DFT results

| formula | space group | system | theory | remark | result |
|---|---|---|---|---|---|
| Ti7NbN8 | R-3m | Bi substituting for Ti (site 1 of 4), 14.3% Bi | GGA-PBEsol | - | average DOS within approximately ±0.4 eV of the Fermi level 0.360 states/eV per atom |
| orthorhombic MgPtPdAu | Pmmm, no. 47 | - | GGA-PBEsol | - | average DOS within approximately ±0.4 eV of the Fermi level 0.615 states/eV per atom |
| BaAu2GaSi | P4/nmm | - | OFR2 | - | average DOS within approximately ±0.4 eV of the Fermi level 0.501 states/eV per atom |
| monoclinic ZrTi$_{6}$Sn$_{4}$ | C2/m, no. 12 | point defect Sb$_{\mathrm{Sn}}$ (12-fold site), 1-in-12 replacement | r2SCAN+SOC | - | average DOS within approximately ±0.4 eV of the Fermi level 0.959 states/eV per atom |
| tetragonal LaAuN | P4/nmm, no. 129 | neutral point defect Vac$_{\mathrm{Au}}$, 24-site supercell | GGA-PBEsol | - | average DOS within approximately ±0.4 eV of the Fermi level 0.263 states/eV per atom |
| hexagonal HfCr$_{3}$Ge$_{2}$ | P6$_{3}$/mmc, no. 194 | neutral point defect C$_{\mathrm{i}}$, 36-site supercell | GGA-PBEsol | doubtful | average DOS within approximately ±0.4 eV of the Fermi level 0.738 states/eV per atom; spin polarisation of the electronic states near the Fermi level -43.12 %; total spin moment per cell 8.087 μB; maximum local spin moment 1.317 μB |
| hexagonal Mg$_{2}$Ga | P6$_{3}$/mmc, no. 194 | point defect In$_{\mathrm{Mg}}$, 1-in-36 replacement | WC | - | average DOS within approximately ±0.4 eV of the Fermi level 0.376 states/eV per atom |
| Cr3Si-type V$_{3}$Ge | - | point defect Cu$_{\mathrm{V}}$, 1-in-24 replacement | r²SCAN | - | average DOS within approximately ±0.4 eV of the Fermi level 0.978 states/eV per atom |